Compound, Symmetry, Method, Result
orthorhombic Hg4TeSe3, #31, r2SCAN+rVV10, density 7.97 g/cm³; energy above competing phases 27 meV/atom; cohesive energy 1.90 eV/atom; states at Fermi level 0.01 per eV per atom
tetragonal Ga2SbP, #122, r2SCAN+rVV10, density 5.08 g/cm³; energy above competing phases 34 meV/atom; cohesive energy 3.43 eV/atom
monoclinic VTi, #11, PBEsol, density 5.57 g/cm³; energy above competing phases 97 meV/atom; states at Fermi level 1.60 per eV per atom
monoclinic Nb2Mg2O7, #14, r2SCAN, density 4.12 g/cm³; energy above competing phases 78 meV/atom; cohesive energy 6.21 eV/atom